Computed values

crystal, space group, theory, calculated min. direct gap [eV]
ordered AlP₀.₂₅Sb₀.₇₅, "R3m, no. 160", HSE06, 0.943